First-principles data

amorphous Al2SiO5, reaction Si-O + HCl → Si-Cl + H-O of one molecule with one Si-O bond, at one 1.57 Å bond picked for a low transition state, with the attacked Si bonded to 4 O, and the leaving O to 1 Si and 1 Al at an angle of 134° to the bond, at the transition state by r2SCAN+rVV10 (remark: a learned potential made the glass; the attacked bond doesn't fully break) → Bader charge on the attacked Si atom 3.22 e, net atomic charge of the leaving O from Bader analysis -1.54 e, Bader charge on the Cl atom of the molecule -0.71 e, Bader charge of the transferred hydrogen 0.65 e